Simulation summary

* wurtzite GaN (P6_3mc), Sr dopant on a Ga site, charge +1, spin 1, about Cs symmetry, nucleus: Ga with 4 N at 1.93 to 1.95 Å, 3.33 Å from the atom with the most spin, mean of 2 alike: PBEsol on HSE06 geometries (remark: the isotropic part lacks core polarization) A_iso(⁶⁹Ga) -6.93 MHz, b(⁶⁹Ga) (axial hf term, A∥ = a + 2b) 0.20 MHz